Computed values

Within HISS, interstitial O₂ in a-InGaZnO₄ (cooling rate 270 K/ps) (at a site beside a void where it rests at charge 0 as a triplet O2 molecule, with O bonded to no metal, and O bonded to no metal, Fermi level at the conduction band minimum, against O2 gas) (remark: a learned potential made the glass; not checked against measurements, and a related check on crystals missed; without dispersion; one site in one model) is found to have a ΔEf (charge 0) of 0.73 eV.